trigonal Y3O4 (space group P-3m1); r2SCAN+rVV10; shear modulus: 24 GPa; Young's modulus: 65 GPa
x-Ca2SiO4 (space group P21/c); DFT-r2SCAN; shear modulus: 26 GPa; Young's modulus: 70 GPa [measured: Ca2SiO4 (phase not stated): Young's modulus = 140 GPa]
α-quartz SiO2 (space group P3221); DFT-PBEsol; shear modulus: 40 GPa; Young's modulus: 85 GPa [measured: shear modulus = 45 GPa (quartz), Young's modulus = 75.8 GPa (quartz, single crystal, whisker, 2-10 micron)]
HfSb6SiTe12 (space group P3m1); r2SCAN+rVV10; shear modulus: 18 GPa; Young's modulus: 46 GPa
monoclinic Ti39S40 (space group Cm); DFT-PBEsol; shear modulus: 108 GPa; Young's modulus: 262 GPa
hexagonal LaRh6As4 (space group P-6m2); DFT-r2SCAN; shear modulus: 57 GPa; Young's modulus: 155 GPa
orthorhombic Rb3TaTe4 (space group Pnma); r2SCAN+rVV10; shear modulus: 6 GPa; Young's modulus: 17 GPa
cubic Ti8C3N4 (space group P4332); DFT-r2SCAN; shear modulus: 168 GPa; Young's modulus: 408 GPa
monoclinic SbTe2 (space group C2/m); r2SCAN+D4; shear modulus: 7 GPa; Young's modulus: 18 GPa
trigonal KFeSi3O8 (space group P3); r2SCAN+U; shear modulus: 23 GPa; Young's modulus: 59 GPa
Ca3AlAs3 (space group Pnma); DFT-r2SCAN; shear modulus: 33 GPa; Young's modulus: 81 GPa
tetragonal Ba24Co7O36(NO4) (space group P-4m2); r2SCAN+U; shear modulus: 34 GPa; Young's modulus: 88 GPa
hexagonal Zr9N10 (space group P63/mmc); DFT-PBEsol; shear modulus: 126 GPa; Young's modulus: 323 GPa
Cd4SeS3 (space group Pmn21); DFT-r2SCAN; shear modulus: 16 GPa; Young's modulus: 45 GPa
trigonal Ni11O10 (space group P-3m1); DFT-r2SCAN; shear modulus: 97 GPa; Young's modulus: 251 GPa
monoclinic As2Se3 (space group P21/m); r2SCAN+rVV10; shear modulus: 20 GPa; Young's modulus: 48 GPa [measured: As2Se3 (amorphous): shear modulus = 8 GPa; As2Se3 (amorphous, glass): Young's modulus = 18.3 GPa]
trigonal Sc3Fe5Co (space group P-3m1); DFT-r2SCAN; shear modulus: 76 GPa; Young's modulus: 190 GPa
tetragonal CoIr4Zn2SiB2 (space group P4/mbm); DFT-r2SCAN; shear modulus: 107 GPa; Young's modulus: 283 GPa
Li3AlP2 (space group Cmce); r2SCAN+rVV10; shear modulus: 46 GPa; Young's modulus: 106 GPa
trigonal Hf16AgC12S8 (space group P-3m1); DFT-r2SCAN; shear modulus: 60 GPa; Young's modulus: 150 GPa
PbV2O7 (space group P-31c); DFT-r2SCAN; shear modulus: 21 GPa; Young's modulus: 50 GPa
Al2IrO6 (space group P42/mnm); DFT-r2SCAN; shear modulus: 129 GPa; Young's modulus: 329 GPa
monoclinic Na2LuBiTe4 (space group P2/c); r2SCAN+rVV10; shear modulus: 21 GPa; Young's modulus: 53 GPa
Zr3AlN (space group Cmcm); DFT-r2SCAN; shear modulus: 97 GPa; Young's modulus: 239 GPa